First-principles data

[r2SCAN+U] Cs1 F6 Mo1 Pd1 (space group Imma, no. 74): magnetic moment per atom = 0.11 Bohr magnetons per atom
[r²SCAN] Au1 Cr1 Te2 (space group R-3m, no. 166): magnetic moment per atom = 0.00 Bohr magnetons per atom
[r²SCAN] Ga1 Mn1 Pt1 (space group F-43m, no. 216): magnetic moment per atom = 0.00 Bohr magnetons per atom; vs expt.: saturation moment per atom = 1.06 μB (C1_b half-Heusler)
[r²SCAN] Ba2 O6 Re1 Sc1 (space group Fm-3m, no. 225): magnetic moment per atom = 0.00 Bohr magnetons per atom
[r2SCAN+U] Na1 O5 V2 (space group C2/m, no. 12): magnetic moment per atom = 0.00 Bohr magnetons per atom
[r²SCAN] Cu1 Ni4 O5 (space group I4/m, no. 87): magnetic moment per atom = 0.00 Bohr magnetons per atom
[LDA] Li2ZnIn2S5 (space group P-1): magnetic moment per atom = 0.00 Bohr magnetons per atom
[GGA-PBE] Ba1 Ge1 Li2 (space group Pmmn, no. 59): magnetic moment per atom = 0.00 Bohr magnetons per atom